{"formula": "zinc-blende InSb", "sg": "F-43m", "case": "+1.2% uniaxial strain along [110]", "xc": "DFT-r2SCAN", "lowest zone-center optical phonon frequency (negative if imaginary) [1/cm]": 171.4}
{"formula": "Sc4GaN5", "sg": "Immm", "xc": "OFR2", "average electron effective mass [m_e]": 0.30}
{"formula": "Ca2SeTe", "sg": "R-3m, rhombohedral", "xc": "PET-MAD-S 1.6 (machine-learned potential)", "average volume per atom [Å^3/atom]": 29.3}
{"formula": "Na2MoOF5", "sg": "I4mm, tetragonal", "xc": "DFT-r2SCAN", "magnetic moment [μB per atom]": 0.11}